Within r2SCAN+D3(BJ), TaPCl [Cm] (-2% biaxial strain in the (001) plane) is found to have a lattice parameter a of 16.02 Å, a b of 3.256 Å, a cell parameter along the c axis of 6.760 Å, a theoretical density of 7.358 g/cm³, a mean distance to the closest neighbouring atom of 2.413 Å and a shortest Ta–neighbor distance in the first coordination shell of 2.400 Å.
Within r2SCAN+rVV10, trigonal Hf3PtSe7Te [P3m1, trigonal] is found to have a cell volume per atom of 25 A^3/atom.
monoclinic Nb4W2Si3Ge [Cm, monoclinic] was studied in r2SCAN, where its cell volume per atom equals 15 A^3/atom.
Within r2SCAN, perovskite-type Mn4C (+1.2% uniaxial strain parallel to [001]) is found to have a N(E) within ~0.2 eV of E_F of 0.804 states/eV per atom, a DOS spin polarization near E_F of -25.29 % and a maximum site-projected spin moment of 3.936 μ_B.
Mn5Si3 [P63/mcm] (-0.5% biaxial strain in the (0001) plane) was studied in PBEsol, where its ΔE vs. the undeformed cell equals 1.046 meV per atom and its average in-plane stress (σ_xx + σ_yy)/2 (tensile > 0) equals -2.626 GPa.
trigonal GaAl3N2P2 [P3m1, trigonal] ((11-20) in-plane biaxial strain of +1.5%, no out-of-plane cell relaxation) was studied in PBEsol, where its ΔE vs. the undeformed cell equals 5.858 meV per atom and its average in-plane stress (σ_xx + σ_yy)/2 (tensile > 0) equals 4.035 GPa.
orthorhombic Ag2HgGeSeTe3 [Ama2, orthorhombic] was studied in PET-OMat-S (machine-learned potential), where its polycrystalline shear wave velocity equals 1.440 km s⁻¹ and its Debye temperature from elastic wave velocities equals 152.0 K.
Within PBEsol0, orthorhombic Na2SnS2Te [Imm2, orthorhombic] is found to have a theoretical minimum direct band gap of 3.069 eV.
Within PET-OMAD-S (machine-learned potential), monoclinic Sn3SSeTe [C2, monoclinic] (ordered C2 structure with 71% unlike-atom pairs) (remark: doubtful) is found to have a cell volume per atom of 27 A^3/atom.
Within PBEsol, rhombohedral In [R-3m, rhombohedral] is found to have a N(E) within ~0.2 eV of E_F of 0.469 states/eV per atom and an avg. Fermi velocity v_F of 12.11 10⁵ m/s.
Within PET-OMat-S (machine-learned potential), hexagonal ScAs [P6_3/mmc, hexagonal] (at the lattice parameters of ScSb) is found to have an isotropic shear modulus μ (Hill approximation) of 30.35 GPa, a VRH-averaged elastic modulus E of 66.04 GPa, an elastic modulus C11 of 63.67 GPa, an elastic modulus C12 of 10.36 GPa, an elastic modulus C13 of -1.89 GPa and an elastic modulus C33 of 102.4 GPa.
ZrNiGe4 [P4/mmm] (-2% biaxial strain in the (001) plane) was studied in MACE-MPA-0 (machine-learned potential) (remark: doubtful: it relaxed to a cell whose proportions differ from the given one's by over 8%), where its cell volume per atom equals 18 A^3/atom.
Within HSE06, tetragonal Ti5MnRh4 [P4/mmm, tetragonal] is found to have a theoretical energy gap of 0.0 eV.
monoclinic Pt4CuAl3 [P2/m, monoclinic] was studied in PBEsol (remark: without LO-TO splitting), where its highest optical phonon frequency at Γ equals 345 cm⁻¹.
trigonal Sn2GeS6 [P-3m1, trigonal] was studied in vdW-DF3-opt1, where its theoretical minimum direct band gap equals 0.932 eV.
Within mBEEF, tetragonal Mo4CrMn3 [P4/mmm, tetragonal] ((001) in-plane biaxial strain of +1%) (remark: doubtful) is found to have a N(E) within ~0.2 eV of E_F of 0.913 states/eV per atom, a DOS spin polarization near E_F of 36.39 % and a maximum site-projected spin moment of 2.900 μ_B.
monoclinic Co10CuRu [Cm, monoclinic] was studied in PET-OMat-S (machine-learned potential), where its bulk modulus K equals 166 GPa.
Within PBEsol, trigonal CdZn2Bi2 [P-3m1, trigonal] is found to have a theoretical density of 8.677 g/cm³, a mean distance to the closest neighbouring atom of 2.844 Å, a lattice parameter a of 4.355 Å, a cell parameter along the c axis of 7.702 Å and a Cd-site bond length averaged over the 6 nearest neighbours of 3.090 Å.
Within r2SCAN, rhombohedral Sr2CoGe [R3m, rhombohedral] (+1% uniaxial strain parallel to [0001]) is found to have a mean strain normal to the load axis of -0.069 %.
monoclinic Ga6As3P2Sb [Cm, monoclinic] (+2% uniaxial strain parallel to [001]) was studied in PET-MAD-S 1.6 (machine-learned potential), where its cell volume per atom equals 23 A^3/atom.
In2AlP2As [P3m1] (+1.6% biaxial strain in the (0001) plane) was studied in WC, where its theoretical minimum direct band gap equals 0.454 eV.
rhombohedral Co3Ga2In2 [R-3m, rhombohedral] ((10-10) in-plane biaxial strain of -1.5%) was studied in r2SCAN, where its cell volume per atom equals 15 A^3/atom.
Within rVV10, monoclinic C6H8P2O4S [P2_1/m, monoclinic] is found to have a lowest zone-center optical phonon frequency (negative if imaginary) of -879.8 cm⁻¹.
tetragonal WFeIr2 [P4/mmm, tetragonal] was studied in HSE06, where its elastic modulus C13 equals 242.7 GPa, its elastic modulus C33 equals 640.1 GPa, its elastic modulus C44 equals 276.1 GPa, its Poisson's ratio (Voigt–Reuss–Hill average) equals 0.232, its longitudinal sound velocity v_l (polycrystalline) equals 5.935 km s⁻¹ and its polycrystalline shear wave velocity equals 3.505 km s⁻¹.
orthorhombic InGaPSb [Pmmm, orthorhombic] was studied in PBEsol, where its cell volume per atom equals 21 A^3/atom.
Within AM05, hexagonal YbPt5 [P6/mmm, hexagonal] (remark: doubtful: the average over energy may be far from the value at the Fermi level itself, and can even change the other way) is found to have a N(E) within ~0.2 eV of E_F of 3.466 states/eV per atom.
Within PET-MAD-S 1.6 (machine-learned potential), Y2TiIr3 [P4/mmm] is found to have an isotropic shear modulus μ (Hill approximation) of 58.14 GPa, a VRH-averaged elastic modulus E of 154.8 GPa, an elastic modulus C11 of 230.2 GPa, an elastic modulus C12 of 107.7 GPa, an elastic modulus C13 of 109.8 GPa and an elastic modulus C33 of 267.1 GPa.
tetragonal Ru5Pt4Mn [P4/mmm, tetragonal] was studied in BEEF-vdW (remark: not the ground state; doubtful: it includes the strain energy of another functional's geometry), where its ΔE_f equals 0.1 eV per atom.
Within HSE06@PBE, RbCdCO3H [P-6m2] (on the lattice of KCdCO3H) is found to have a theoretical energy gap of 2.8 eV.
Co2Ag3Cu2 [C2/m] was studied in PBEsol+DMFT, where its largest local d moment surviving at long times in the paramagnet equals 1.322 μ_B, its maximum equal-time d-shell moment equals 1.720 μ_B and its quasiparticle mass renormalization equals 4.703.
Sr2Hg3ZnGa4 [P-4m2] was studied in r2SCAN, where its cell volume per atom equals 23 A^3/atom.
Within PBEsol, monoclinic Ga3Al2N4Sb [Cm, monoclinic] ((001) in-plane biaxial strain of +2%) is found to have a cell volume per atom of 13 A^3/atom.